Simulation summary

| Formula | Symmetry | Theory | Remark | G_Hill [GPa] | Isotropic Young's modulus in the Voigt–Reuss–Hill (VRH) scheme [GPa] | Elastic constant C11 [GPa] | Elastic constant C12 [GPa] | Elastic constant C13 [GPa] | Elastic constant C33 [GPa] |
|---|---|---|---|---|---|---|---|---|---|
| CoCuAl | P3m1 | EAM (force field) | doubtful: it relaxed to a cell whose proportions differ from the given one's by over 8% | 30.16 | 80.68 | 133.7 | 60.79 | 49.47 | 159.0 |